DFT results

LDA gives Ti2CN (space group R-3m) (+0.75% biaxial strain in the (0001) plane) a density of states within about 0.2 eV of the Fermi energy of 0.317 states/eV per atom, a mean Fermi speed of 6.129 10⁵ m/s, a ΔE vs. the undeformed cell of 2.028 meV/atom and an average in-plane normal stress (+ tensile, − compressive) of 4.768 GPa. r2SCAN gives Ca₂MgPbGe₂ (space group P4̄m2, no. 115) ((110) biaxial strain, ε = -2.4%) (remark: doubtful) a density of states within about 0.2 eV of the Fermi energy of 0.175 states/eV per atom. PBE predicts that ReRu (space group Pm3̄m, no. 221) has a density of states within about 0.2 eV of the Fermi energy of 1.788 states/eV per atom, a spin polarization near EF of 7.52 %, a maximum site-projected spin moment of 0.326 Bohr magnetons and a ΔE relative to P3̄m1 of 596.8 meV/atom. PBEsol gives Fe₄Co₃Pt (space group P4/mmm, no. 123) (in the Fe₄Co₃Ni lattice) a density of states within about 0.2 eV of the Fermi energy of 0.959 states/eV per atom, a spin polarization near EF of -70.04 % and a maximum site-projected spin moment of 2.672 Bohr magnetons. PBE predicts that Ni₄SiGe₃ (space group Pm, no. 6) (+2% [010] uniaxial strain, lateral dimensions fixed) has a density of states within about 0.2 eV of the Fermi energy of 0.337 states/eV per atom and a tension-positive uniaxial stress of 3.388 GPa. PBE+D3(BJ) predicts that BiTaS₂Se₂ (space group Cm, no. 8) has a density of states within about 0.2 eV of the Fermi energy of 0.259 states/eV per atom. PBEsol gives La₂NiAlO₆ (space group P4/mmm, no. 123) (remark: doubtful) a density of states within about 0.2 eV of the Fermi energy of 0.099 states/eV per atom, a spin polarization near EF of 0.42 % and a maximum site-projected spin moment of 0.154 Bohr magnetons. PBE gives NiAs-type molybdenum mononitride (space group P6₃/mmc, no. 194) (+1.5% [11̄00] uniaxial strain, lateral dimensions fixed) a density of states within about 0.2 eV of the Fermi energy of 0.491 states/eV per atom, a mean Fermi speed of 6.653 10⁵ m/s, a ΔE vs. the undeformed cell of 3.848 meV/atom and a tension-positive uniaxial stress of 8.086 GPa.